Simulation summary

compound	space group	case	method	remark	result
Zr4NiSn	I422	-	HSEsol	-	computed band gap 0.00 eV
NiGe	P2_13	-	MACE-MPA-0 (machine-learned potential)	-	energy of formation -0.19 eV/atom
Sb4SSeTe4	Pm	-	LAK	doubtful	hole mass (harmonic mean over directions) 0.248 m_e
Na2Li2SnO4	C2/m	-	revTPSS	-	computed smallest direct gap 2.456 eV
Ti3Si4C7	R3m	-	PET-OMat-S (machine-learned potential)	-	elastic constant C44 33.64 GPa; Poisson's ratio (Hill average) 0.316
La2ZrInO	P4/mmm	-	mBEEF	-	computed band gap 0.00 eV
MnInGaTe4	I-4	-	PBEsol+DMFT	not the ground state	largest lasting moment of a d shell in the paramagnet 4.760 μB; largest instantaneous moment of a d shell 4.786 μB
Ru3Al5	Amm2	-	DFT-PBEsol	-	lowest optical phonon at the zone centre (negative if imaginary) 106.8 cm⁻¹; electron-phonon coupling constant λ 0.827; electrons' mean free path at 300 K 2.747 nm
Fe3Al2Ge	P-3m1	-	DFT-PBEsol	-	volume 11.4 Å³/atom
Zn2Cd2STe3	C2	-	rMS-RPBEl	-	volume 29.6 Å³/atom
ScZr2Zn	I-4m2	-	PET-OMAD-S (machine-learned potential)	doubtful: the cell is unstable against strain in DFT	bulk modulus 78 GPa
InAl5P3Sb3	P3m1	-	DFT-r2SCAN	-	lattice constant a 4.151 Å; lattice constant c 20.57 Å; density 3.830 g/cm³; mean distance to the nearest neighbour 2.488 Å
Ca2AgCuS4	C2/m	-	DFT-HSE06	-	bulk modulus 54 GPa
In2TeSSe	Cc	-	DFT-r2SCAN	-	computed band gap 1.88 eV
Mg2CdZnTe4	I-42m	-	PET-OMAD-S+D3(BJ) (machine-learned potential)	-	volume 30.9 Å³/atom
ordered Mo0.25W0.75	Immm	under biaxial strain of +1% in the (010) plane	DFT-HSE06	without LO-TO splitting	top optical phonon 262 cm-1